First-principles data

Q: What does r2SCAN meta-GGA give for Na5BiO5 (C2/m)?
A: The minimum bismuth–oxygen bond distance d_min is 2.09 angstrom and the minimum sodium–oxygen bond distance d_min is 2.23 angstrom.

Task: estimate the r²SCAN+rVV10 result for C32H30N4O10 (P-1).
Answer: minimum hydrogen–oxygen bond distance d_min 0.97 angstrom, minimum carbon–hydrogen bond distance d_min 1.08 angstrom, minimum carbon–oxygen bond distance d_min 1.22 angstrom, minimum carbon–nitrogen bond distance d_min 1.32 angstrom and closest C–C contact distance 1.36 angstrom

Task: estimate the r2SCAN meta-GGA result for Hf2Pd2Cu2InAl (P-4m2).
Answer: minimum hafnium–palladium bond distance d_min 2.70 angstrom, minimum palladium–aluminum bond distance d_min 2.70 angstrom, minimum hafnium–copper bond distance d_min 2.71 angstrom and minimum copper–indium bond distance d_min 2.81 angstrom

Task: estimate the r2SCAN meta-GGA result for Zr3Co4Ge2Si2 (Immm).
Answer: minimum cobalt–silicon bond distance d_min 2.35 angstrom, minimum cobalt–germanium bond distance d_min 2.41 angstrom, minimum zirconium–germanium bond distance d_min 2.72 angstrom and minimum zirconium–silicon bond distance d_min 2.76 angstrom

Task: estimate the r²SCAN+U+rVV10 result for RbBa2CrBr8 (P2/m).
Answer: minimum chromium–bromine bond distance d_min 2.51 angstrom, minimum barium–bromine bond distance d_min 3.10 angstrom and minimum rubidium–bromine bond distance d_min 3.67 angstrom

Task: estimate the r2SCAN meta-GGA result for Mn2Ga2Ge (C2/m).
Answer: minimum manganese–germanium bond distance d_min 2.48 angstrom and minimum manganese–gallium bond distance d_min 2.54 angstrom

Q: What does r2SCAN meta-GGA give for TiTcRuSb (F-43m)?
A: The minimum technetium–antimony bond distance d_min is 2.71 angstrom, the minimum titanium–ruthenium bond distance d_min is 2.71 angstrom and the minimum titanium–technetium bond distance d_min is 2.71 angstrom.

Task: estimate the r2SCAN meta-GGA result for AlTa4S8 (P63/mmc).
Answer: minimum aluminum–sulfur bond distance d_min 2.42 angstrom and minimum tantalum–sulfur bond distance d_min 2.44 angstrom

Task: estimate the r2SCAN meta-GGA result for SrCoAs2 (Cmcm).
Answer: minimum cobalt–arsenic bond distance d_min 2.30 angstrom and minimum strontium–arsenic bond distance d_min 3.23 angstrom

Task: estimate the r2SCAN meta-GGA result for Na2Mn2GeS6 (C2/m).
Answer: minimum manganese–sulfur bond distance d_min 2.35 angstrom, minimum germanium–sulfur bond distance d_min 2.36 angstrom and minimum sodium–sulfur bond distance d_min 2.83 angstrom

Q: What does r2SCAN meta-GGA give for Mg3Cu7Zn2 (R-3m)?
A: The closest Cu–Cu contact distance is 2.43 angstrom, the minimum copper–zinc bond distance d_min is 2.48 angstrom, the minimum magnesium–copper bond distance d_min is 2.84 angstrom and the minimum magnesium–zinc bond distance d_min is 2.86 angstrom.

Task: estimate the r²SCAN+rVV10 result for CsRbBrCl (F-43m).
Answer: minimum cesium–bromine bond distance d_min 3.55 angstrom, minimum cesium–chlorine bond distance d_min 3.55 angstrom and minimum rubidium–bromine bond distance d_min 3.55 angstrom